{"compound": "monoclinic W3Lu2O12", "space_group": "C2/c, #15", "method": "r²SCAN", "cohesive energy including spin-orbit coupling [eV/atom]": 6.66}
{"compound": "I-AuBr", "method": "r²SCAN+rVV10", "5d orbital population per Au atom (occupied states)": 9.7, "gold 5d band centre (filled states only, valence band top at zero) [eV]": -2.77, "4p orbital population per Br atom (occupied states)": 5.3, "bromine 4p band centre (filled states only, valence band top at zero) [eV]": -3.46}
{"compound": "tetragonal Al7ZnLa2", "space_group": "P-4m2, #115", "method": "r²SCAN", "unscreened plasma frequency [eV]": 4.36, "RMS Fermi velocity [×10⁵ m/s]": 5.74, "ρλ [×10⁻¹⁶ Ω m²]": 16.2, "minimum plasma frequency [eV]": 4.30, "largest intraband plasma frequency [eV]": 4.48, "figure of merit ρλ along the optimal transport axis [×10⁻¹⁶ Ω m²]": 14.5}
{"compound": "CePdGa5", "space_group": "P4/mmm", "method": "r²SCAN", "distance between the nearest palladium and gallium atoms [Å]": 2.58, "minimum Ga–Ga interatomic distance [Å]": 2.73, "distance between the nearest cerium and gallium atoms [Å]": 3.02}
{"compound": "monoclinic La6Si2PBr3", "space_group": "C2/m, #12", "method": "r²SCAN+rVV10", "3p orbital population per P atom (occupied states)": 3.7, "P 3p-band center vs. EF (occupied states) [eV]": -2.88, "4p orbital population per Br atom (occupied states)": 5.2, "Br 4p-band center vs. EF (occupied states) [eV]": -6.18}
{"compound": "rhombohedral ZrBi3K3S8", "space_group": "R-3m, #166", "method": "r²SCAN+rVV10", "valence-band separation Ev1 − Ev2 [eV]": 0.00}
{"compound": "triclinic Pa2CsBr8", "space_group": "P-1, #2", "method": "r²SCAN+rVV10", "opposite-spin valence band edge below the VBM [eV]": 2.42, "conduction band edge splitting ΔEc between spin channels [eV]": 0.76}
{"compound": "rhombohedral HgRb2Cs2Sb2", "space_group": "R-3m, #166", "method": "r²SCAN+rVV10", "5p orbital population per Cs atom (occupied states)": 6.0, "cesium 5p band centre (filled states only, valence band top at zero) [eV]": -9.58, "4p orbital population per Rb atom (occupied states)": 6.0, "rubidium 4p band centre (filled states only, valence band top at zero) [eV]": -11.90, "5d orbital population per Hg atom (occupied states)": 9.9, "mercury 5d band centre (filled states only, valence band top at zero) [eV]": -7.08}
{"compound": "hexagonal In3IrY3Ge2", "space_group": "P-62m, #189", "method": "r²SCAN", "position of the reflectivity dip [nm]": 500, "reflectivity at the dip [%]": 47}
{"compound": "rhombohedral Cu2RhBa2", "space_group": "R-3m, #166", "method": "r²SCAN+rVV10", "(ρλ)_max (worst transport axis) [×10⁻¹⁶ Ω m²]": 23.6}
{"compound": "trigonal Nb3TiLaBa4O15", "space_group": "P3m1, #156", "method": "HSE", "theoretical Eg^dir [eV]": 4.12, "theoretical band gap with SOC [eV]": 4.08}
{"compound": "RhGeSe", "space_group": "P21", "method": "r²SCAN", "conduction-band effective mass at 3° from the c axis [m_e]": 0.47, "electron eff. mass (3° off the (100) normal) [m_e]": 1.3, "b-axis electron effective mass [m_e]": 3.3}